Simulation summary

* Sc2HfGa5 (I4mm), neutral Ga-on-Hf antisite, 64-atom cell, from the pure elements: r2SCAN formation energy 1.21 eV
* Mo3 S6 Te2 Zr1 (P3m1, No. 156), neutral antisite molybdenum on the tellurium sublattice (site 1 of 2), pure-element reservoirs, 36-atom supercell: vdW-DF-cx (remark: doubtful: it includes the strain energy of another functional's geometry) formation energy 3.97 eV
* K2NaBi (P63/mmc), neutral Na vacancy, 32-atom cell, from the pure elements: mBEEF (remark: doubtful: it includes the strain energy of another functional's geometry) formation energy 1.25 eV
* Cd2 S3 Se3 Zn4 (Pmm2, No. 25), neutral cadmium vacancy (next to 2 S and 2 Se), pure-element reservoirs, 24-atom supercell: MACE-MPA-0+D3(BJ) (machine-learned potential) formation energy 2.92 eV
* Cu3ZnTe4 (P-43m), neutral Cu-on-Te antisite, 32-atom cell, from the pure elements: r2SCAN+D4 formation energy 2.40 eV
* C6 Mo1 Si5 (P3m1, No. 156), neutral silicon vacancy (site 3 of 5), pure-element reservoirs, 48-atom supercell: HSE06 (remark: doubtful: it includes the strain energy of another functional's geometry) formation energy 7.55 eV
* Bi2 La3 Te1 (Immm, No. 71), neutral tellurium self-interstitial, pure-element reservoirs, 30-atom supercell: HSE06 (remark: doubtful: it includes the strain energy of another functional's geometry) formation energy 1.31 eV
* Ga2 In1 Sn1 (P4/nmm, No. 129), neutral gallium vacancy (8-fold site), pure-element reservoirs, 32-atom supercell: PBEsol formation energy 0.36 eV
* Ga7NP2As4 (P1), neutral Ga vacancy (site 3 of 7), 28-atom cell, from the pure elements: MACE-MPA-0 (machine-learned potential) formation energy 2.63 eV
* Fr2RbGaF6 (Fm-3m), neutral F vacancy, 30-atom cell, from the pure elements: r2SCAN formation energy 6.05 eV
* PdZrF6 (R-3), neutral Zr vacancy, 32-atom cell, from the pure elements: MACE-MPA-0 (machine-learned potential) (remark: doubtful) formation energy 14.36 eV
* Au1 Ba2 Zn3 (Fmmm, No. 69), neutral gold vacancy, pure-element reservoirs, 36-atom supercell: PBEsol formation energy 1.68 eV
* Al1 Au1 S2 (P4$_2$/m, No. 84), neutral sulfur vacancy, pure-element reservoirs, 32-atom supercell: r2SCAN+D3(BJ)-ATM formation energy 2.24 eV
* Fe1 Li1 Mg1 O3 (C2, No. 5), neutral iron vacancy, pure-element reservoirs, 36-atom supercell: vdW-DF-cx (remark: doubtful: it includes the strain energy of another functional's geometry) formation energy 2.25 eV
* TaWMo2N4 (C2), neutral W-on-Mo antisite (site 2 of 2), 24-atom cell, from the pure elements: MACE-MPA-0 (machine-learned potential) formation energy 0.30 eV
* Ag2 Ge1 Hg1 S2 Se2 (C2, No. 5), neutral antisite sulfur on the selenium sublattice, pure-element reservoirs, 32-atom supercell: r2SCAN+D3(BJ) (remark: doubtful: it includes the strain energy of another functional's geometry) formation energy -0.10 eV
* C2 Ir1 Ta4 (P2$_1$/m, No. 11), neutral tantalum vacancy (3-fold site), pure-element reservoirs, 28-atom supercell: TM (remark: doubtful: it includes the strain energy of another functional's geometry) formation energy 4.24 eV
* C1 N5 Nb4 Ti2 (P1, No. 1), neutral niobium vacancy (site 1 of 4), pure-element reservoirs, 36-atom supercell: BEEF-vdW (remark: doubtful: it includes the strain energy of another functional's geometry) formation energy 1.17 eV
* Pd1 Pt1 Rh1 Sn1 (Pmmm, No. 47), neutral antisite tin on the rhodium sublattice, pure-element reservoirs, 32-atom supercell: HSE06 (remark: doubtful: it includes the strain energy of another functional's geometry) formation energy -0.50 eV
* Al1 Mo1 N2 Ta2 (P2$_1$/m, No. 11), neutral nitrogen vacancy (next to 1 Mo and 5 Ta), pure-element reservoirs, 24-atom supercell: PBEsol formation energy 2.48 eV
* La2Ir4CuSi3 (P-4m2), neutral Si vacancy (4-fold site), 30-atom cell, from the pure elements: PET-OMat-S (machine-learned potential) formation energy 2.16 eV
* P1 Pd2 (P31m, No. 157), neutral palladium vacancy (4-fold site), 27-atom supercell, P-rich conditions: rMS-RPBEl (remark: doubtful: it includes the strain energy of another functional's geometry) formation energy 0.08 eV
* Ga1 Mg1 N3 Sn1 (Cc, No. 9), neutral gallium vacancy, pure-element reservoirs, 36-atom supercell: LDA (remark: doubtful: it includes the strain energy of another functional's geometry) formation energy 8.17 eV
* delafossite YbAgO$_2$, neutral hydrogen in an interstitial position, pure-element reservoirs, 28-atom supercell: PBEsol formation energy -0.58 eV